First-principles data

Crystal & Space group & System & Functional & Remark & Result \\
\hline
white tin (tin) & - & (100)-plane biaxial strain: +2.4%, cell clamped out of plane & PET-OMat-S (machine-learned potential) & - & energy relative to the unstrained cell 9.018 meV/atom; mean in-plane stress, positive in tension 2.064 GPa \\
rhombohedral LAO & R$\bar{3}$c & -0.8% [0001] uniaxial strain & PET-OMAD-S (machine-learned potential) & - & energy relative to the unstrained cell 0.841 meV/atom; uniaxial stress, positive in tension -3.206 GPa \\
MgLi$_2$GeTe$_4$ & I$\bar{4}$ & (001)-plane biaxial strain: +2%, cell clamped out of plane & DFT-r2SCAN & - & energy relative to the unstrained cell 4.123 meV/atom; mean in-plane stress, positive in tension 1.003 GPa \\
BiNaK$_2$ & P6$_3$/mmc & -3% biaxial strain parallel to (0001) & MACE-MPA-0 (machine-learned potential) & - & energy relative to the unstrained cell 8.228 meV/atom; mean in-plane stress, positive in tension -1.079 GPa \\
silicon carbide (SiC) & C2/m & -3.6% [100] uniaxial strain & DFT (LDA) & - & energy relative to the unstrained cell 18.54 meV/atom; uniaxial stress, positive in tension -15.40 GPa \\
tetragonal PTO & - & (110)-plane biaxial strain: +4.5%, cell clamped out of plane & SCAN+rVV10 & - & energy relative to the unstrained cell 33.85 meV/atom; mean in-plane stress, positive in tension 9.039 GPa \\
scandium niobate (ScNbO$_4$) & Cmc2$_1$ & +0.8% biaxial strain parallel to (001) & PET-MAD-S 1.6 (machine-learned potential) & - & energy relative to the unstrained cell 1.502 meV/atom; mean in-plane stress, positive in tension 2.275 GPa \\
Zn$_2$HgCdS$_4$ & P$\bar{4}$2m & shear strain of +3.6% between the [110] and [001] directions & PET-OMAD-S (machine-learned potential) & - & energy relative to the unstrained cell 3.035 meV/atom; shear stress 1.223 GPa \\
CdZn3Te4 & P-4m2 & +0.8% biaxial strain in the (001) plane & DFT-r2SCAN & - & energy relative to the unstrained cell 0.698 meV/atom; mean in-plane stress, positive in tension 0.461 GPa \\
In$_3$Pd$_2$ & P$\bar{3}$m1 & +2.4% [0001] uniaxial strain & r2SCAN+SOC & doubtful & energy relative to the unstrained cell 4.624 meV/atom \\
SnPb$_2$MgS$_4$ & P2/m & +1.2% [100] uniaxial strain & SCAN+rVV10 & - & energy relative to the unstrained cell 0.620 meV/atom; uniaxial stress, positive in tension 0.696 GPa \\
tetragonal perovskite barium metaplumbate & - & -2% biaxial strain parallel to (100) & r2SCAN+rVV10 & - & energy relative to the unstrained cell 9.171 meV/atom; mean in-plane stress, positive in tension -4.909 GPa \\
Ga$_5$P$_3$Sb$_2$ & R3m & (11$\bar{2}$0)-plane biaxial strain: +3%, cell clamped out of plane & DFT-r2SCAN & - & energy relative to the unstrained cell 20.79 meV/atom; mean in-plane stress, positive in tension 4.449 GPa \\
Cu$_2$BeBrCl$_3$ & Cm & -2.4% biaxial strain parallel to (010) & PET-OMat-S (machine-learned potential) & - & energy relative to the unstrained cell 4.048 meV/atom; mean in-plane stress, positive in tension -1.251 GPa \\
Cs2Bi2O5 & P1 & -0.75% uniaxial strain along [100] & MACE-MPA-0+D3(BJ) (machine-learned potential) & - & energy relative to the unstrained cell 0.234 meV/atom; uniaxial stress, positive in tension -0.438 GPa \\
alpha-cristobalite SiO2 & P41212 & +2% biaxial strain in the (100) plane, other dimensions held & PET-OMat-S (machine-learned potential) & doubtful & energy relative to the unstrained cell -1.446 meV/atom; mean in-plane stress, positive in tension 0.813 GPa \\